Simulation summary

| crystal | space group | case | experimental value | method | remark | result |
|---|---|---|---|---|---|---|
| Cu2Ga2Se3Te | C2 | - | - | DFT-r2SCAN | - | a-axis lattice constant 12.64 Å; lattice parameter b 5.711 Å; lattice parameter c 5.727 Å |
| ordered Mg0.5Zn0.5Sc | P4mm, #99 | (110) facet, 11.1 Å slab | - | DFT-PBEsol | - | surface formation energy 1.14 J m-2 |
| Ni2Fe3Mn | C2/m, #12 | - | - | DFT-PBEsol | doubtful | magnetic moment per atom 0.88 μB per atom |
| FeCuCa2O3S | P4/nmm, #129 | (100) facet, 3.7 Å slab | - | DFT-PBEsol | - | density of states N(E) averaged over approximately E_F ± 0.2 eV 0.270 states/eV per atom; spin polarization around the Fermi energy -81.19 %; largest atomic spin magnetic moment 3.489 Bohr magnetons |
| ordered W1.5Mo1.5Al | Pmm2, #25 | Si substitutional on Al (site 1 of 2), substitution level 1/8 | - | SG4 | - | density of states N(E) averaged over approximately E_F ± 0.4 eV 0.433 states/eV per atom |
| V2Mg3O8 | Cmce, #64 | P substitutional on O (site 1 of 3), substitution level 1/16 | - | DFT-r2SCAN | - | a-axis lattice constant 6.146 Å; lattice parameter b 11.70 Å; lattice parameter c 8.545 Å; mean shortest interatomic distance from the doping site 2.167 Å; ΔV_atom/V_atom 7.410 % |
| Cs2RbFeF6 | Fm-3m | Mn substituting for Fe, 1 in 4 | - | DFT-PBEsol | - | ΔE_sub -0.88 eV |
| ZrY2Mg6 | P6/mmm, #191 | - | - | DFT-HSE06 | doubtful: it includes the strain energy of another functional's geometry | heat of formation -0.01 eV/atom |
| Ni3B | Cmcm | Zn substituting for Ni (14-fold site), 1 in 18 | - | DFT-HSE06 | - | density of states N(E) averaged over approximately E_F ± 0.4 eV 0.382 states/eV per atom |
| NbTlBa2O6 | I4/m, #87 | Mg substitutional on Tl, substitution level 1/4 | - | DFT-PBEsol | doubtful: the moment doesn't fit the electron count, so bands are partly filled on this k-mesh | M_tot per cell 0.795 Bohr magnetons; largest atomic spin magnetic moment 0.065 Bohr magnetons |
| TaHf2SSe5 | - | neutral Hf vacancy defect (next to 2 S and 4 Se) in a sheet, 27-atom supercell, elemental reference states | - | DFT-r2SCAN | - | formation energy 5.42 eV |
| Sn2Mn | I4/mcm, #140 | - | a = 6.66, c = 5.44 Å (CuAl2 type, X-ray diffraction) | DFT-PBEsol | - | a-axis lattice constant 6.507 Å; lattice parameter c 5.318 Å |